Calculated properties

As measured, La2NiO4 (Fmmm) has a density of 7.02 g/cm³ (powder, 298 K, from literature cell parameters, X-ray density). We ran r²SCAN+U on La2NiO4 [Cmce] and found that its D_calc is 6.96 g/cm^3 and its formation energy with respect to competing phases is 10 meV per atom.
We ran DFT-r2SCAN on Ta6Ni9Pt2CuCd2 [P4mm] and found that its D_calc is 13.33 g/cm^3, its formation energy with respect to competing phases is 46 meV per atom, its cohesive energy E_c is 5.66 eV atom⁻¹ and its density of states at the Fermi energy is 0.41 per eV per atom.
We ran DFT-PBEsol on Zr3Os2Cd2 [I4/mmm] and found that its D_calc is 11.08 g/cm^3, its formation energy with respect to competing phases is 25 meV per atom and its density of states at the Fermi energy is 0.58 per eV per atom.
We ran DFT-r2SCAN on CoIrGe [Pnma] and found that its D_calc is 13.64 g/cm^3, its formation energy with respect to competing phases is 119 meV per atom, its cohesive energy E_c is 5.35 eV atom⁻¹ and its density of states at the Fermi energy is 0.49 per eV per atom.
When Mn4H17P9O23 [P1] is calculated with r²SCAN+U+rVV10, the D_calc is 2.35 g/cm^3 and the formation energy with respect to competing phases is 29 meV per atom.
When MgCo2O4 [P4122] is calculated with r²SCAN+U, the D_calc is 5.03 g/cm^3 and the formation energy with respect to competing phases is 75 meV per atom.
When Ag2Si2O5 [Pbcm] is calculated with DFT-r2SCAN, the D_calc is 4.31 g/cm^3, the formation energy with respect to competing phases is 69 meV per atom and the cohesive energy E_c is 5.25 eV atom⁻¹.
When Ni6InTe [P-6m2] is calculated with r²SCAN+rVV10, the D_calc is 9.90 g/cm^3, the cohesive energy E_c is 4.33 eV atom⁻¹ and the density of states at the Fermi energy is 0.784 per eV per atom.